compound  case  theory  remark  quadrupole coupling C_Q of ¹¹⁵In [MHz]  field-gradient asymmetry η
amorphous multicomponent oxide with In, Ga and Zn cations in a mole ratio of 5:1:6  In atom (bonded to 4 O; 3.86 Å from the defect) at an O vacancy (charge 0; the missing O was bonded to 1 In, 1 Ga and 1 Zn; nearest metals Ga at 1.5 Å, Zn at 1.7 Å, In at 2.4 Å, Zn at 3.2 Å and In at 3.7 Å)  r2SCAN  such values missed their lab check, which had only other elements; a learned potential made the glass  291  0.73
amorphous In-Ga-Zn oxide (In:Ga:Zn = 2:2:1)  In atom (with a share of the trapped electrons; neighbours O at 2.17, 2.18, 2.20 and 2.25 Å; nearest metal Ga at 2.64 Å; 2.79 Å from the defect) at interstitial H (charge -1; as a hydroxyl; nearest metals Ga at 2.7 Å, In at 2.7 Å, In at 2.8 Å, In at 2.9 Å and In at 3.1 Å)  HSE06 on r2SCAN geometries  such values missed their lab check, which had only other elements; a learned potential made the glass; metals trap two of the electrons, and in HSE06 such forms are almost never as stable as charge +1  -306  0.83